Q: What does HSE06 give for the complex formed by interstitial H and a F-for-O substitution in HfSiO4 (I4_1/amd, No. 141) (charge +1, spin 1/2, about C1 symmetry, nucleus: O with 1 Si at 1.60 Å and 2 Hf at 2.20 to 2.24 Å, 2.61 Å from the atom with the most spin) (remark: this charge is never the stable one)?
A: The p-orbital spin population in the atom's PAW sphere is 0.016 electrons.

Task: estimate the HSE06 result for the complex formed by a C-for-N substitution and a C-for-N substitution in zincblende BN (charge +1, spin 1/2, about C2v symmetry, nucleus: N with 4 B at 1.54 to 1.57 Å, 2.43 Å from the atom with the most spin, mean of 2 alike).
Answer: p-orbital spin population in the atom's PAW sphere 0.061 electrons

Q: What does HSE06 give for the complex formed by a Zn-for-Ga substitution and a Mg-for-Ga substitution in beta-Ga2O3 (C2/m, No. 12) (charge 0, spin 1, on the Ga site with 4 O at a mean 1.84 Å and the Ga site with 6 O at a mean 2.00 Å, about C1 symmetry, nucleus: O with 3 Ga at 1.87 to 2.00 Å, 3.97 Å from the atom with the most spin) (remark: the ground state is unsure)?
A: The p-orbital spin population in the atom's PAW sphere is 0.182 electrons.

Q: What does HSE06 give for La on Hf's site next to Ta on Hf's site in HfZrO4 (Pc) (polar orthorhombic phase, Hf and Zr in alternate (001) planes, charge +1, spin 1/2, about C1 symmetry, nucleus: O with 2 Hf at 2.03 to 2.15 Å and 1 Zr at 2.16 Å, 4.55 Å from the atom with the most spin) (remark: a lower, rearranged state exists)?
A: The p-orbital spin population in the atom's PAW sphere is 0.020 electrons.

Q: What does HSE06 give for the complex formed by a vacant O site and a Ca-for-Hf substitution in m-HfO2 (charge +1, spin 1/2, on the O site with 3 Hf at a mean 2.08 Å, about C1 symmetry, nucleus: O with 4 Hf at 2.14 to 2.24 Å, 2.71 Å from the atom with the most spin) (remark: this charge is never the stable one)?
A: The p-orbital spin population in the atom's PAW sphere is 0.018 electrons.

Task: estimate the HSE06 result for Au on Mg's site in MgO (Fm-3m) (charge 0, spin 1/2, about D4h symmetry, nucleus: O with 5 Mg at 2.04 to 2.15 Å and 1 Au at 2.19 Å, 2.19 Å from the atom with the most spin, mean of 4 alike).
Answer: p-orbital spin population in the atom's PAW sphere 0.099 electrons

Q: What does HSE06 give for Ga on Al's site next to Mg on Al's site in θ-Al2O3 (C2/m) (charge +1, spin 1, on the Al site with 4 O at a mean 1.77 Å and the Al site with 6 O at a mean 1.93 Å, about C1 symmetry, nucleus: O with 3 Al at 1.77 to 1.87 Å, 5.03 Å from the atom with the most spin)?
A: The p-orbital spin population in the atom's PAW sphere is 0.053 electrons.

Task: estimate the HSE06 result for Ir on Si's site in alpha-quartz SiO2 (P3221) (charge -1, spin 1, about C2 symmetry, nucleus: O with 1 Si at 1.60 Å and 1 Ir at 1.95 Å, 1.95 Å from the atom with the most spin, mean of 2 alike).
Answer: p-orbital spin population in the atom's PAW sphere 0.088 electrons

Q: What does HSE06 give for a Tc-for-Al substitution in AlN (charge -1, spin 5/2, about C3v symmetry, nucleus: N with 3 Al at 1.83 to 1.84 Å and 1 Tc at 2.15 Å, 2.15 Å from the atom with the most spin, mean of 3 alike)?
A: The p-orbital spin population in the atom's PAW sphere is 0.073 electrons.

Q: What does HSE06 give for the complex formed by interstitial H and a Zr-for-Y substitution in C-type Y2O3 (charge -1, spin 1/2, on the Y site with 6 O at a mean 2.28 Å, about C1 symmetry, nucleus: O with 1 Zr at 2.18 Å and 3 Y at 2.25 to 2.30 Å, 2.18 Å from the atom with the most spin)?
A: The p-orbital spin population in the atom's PAW sphere is 0.012 electrons.

Task: estimate the HSE06 result for the complex formed by a S-for-O substitution and an Ag-for-Zn substitution in ZnO (charge 0, spin 1/2, about C3v symmetry, nucleus: O with 4 Zn at 2.01 to 2.02 Å, 2.67 Å from the atom with the most spin).
Answer: p-orbital spin population in the atom's PAW sphere 0.025 electrons

Task: estimate the HSE06 result for Mg on Zr's site next to a vacancy of O in monoclinic ZrO2 (P21/c) (charge -1, spin 1/2, on the O site with 3 Zr at a mean 2.09 Å, about C1 symmetry, nucleus: O with 4 Zr at 2.16 to 2.28 Å, 2.23 Å from the atom with the most spin).
Answer: p-orbital spin population in the atom's PAW sphere 0.005 electrons